PuCa<sub>2</sub>Na<sub>3</sub>O<sub>6</sub> (C2/m) / DFT-r2SCAN / formation energy -2.7 eV/atom